BeZnO2 (space group Cm)
functional: PBE
average distance between Be and its 4 nearest neighbours: 1.684 Å
average distance between Zn and its 4 nearest neighbours: 1.997 Å